First-principles data

1. CaNb6Sn6 (space group P6/mmm): r2SCAN mean Bader basin volume (Ca) 13.7 Å³, mean Bader basin volume (Nb) 17.7 Å³, mean Bader basin volume (Sn) 27.0 Å³